Pd4Pt4Sn (I4/mmm, #139) / SevenNet-l3i5 (machine-learned potential) / formation enthalpy: -0.21 eV atom⁻¹
TiSbSe4 (C2/m) / HSE06+D3(BJ) (remark: doubtful: it includes the strain energy of another functional's geometry) / formation enthalpy: -0.69 eV atom⁻¹
CdBeHg2Te4 (I-42m, #121) / WC (remark: doubtful: it includes the strain energy of another functional's geometry) / formation enthalpy: -0.25 eV atom⁻¹
HfZr2SiC4 (P3m1) / vdW-DF2 (remark: doubtful: it includes the strain energy of another functional's geometry) / formation enthalpy: -0.29 eV atom⁻¹
Ti2Co2Pd (P4/mbm, #127) / MS-B86bl (remark: doubtful: it includes the strain energy of another functional's geometry) / formation enthalpy: -0.42 eV atom⁻¹
CaMg5Ag2 (Immm, #71) / mBEEF (remark: doubtful: it includes the strain energy of another functional's geometry) / formation enthalpy: -0.21 eV atom⁻¹
Sc3CoRh2Pt6 (C2/m, #12) / GGA-PBEsol / formation enthalpy: -0.87 eV atom⁻¹
BaNiGe2 (R-3m) / MACE-MPA-0 (machine-learned potential) / formation enthalpy: -0.48 eV atom⁻¹